Calculated properties

monoclinic Ga1 In1 N3 Sc1 (Cc, #9), yttrium substituting for scandium, 1/6 substitution by HSE => calculated widest gap near the Fermi level 3.152 eV, calculated gap between filled and empty levels 3.152 eV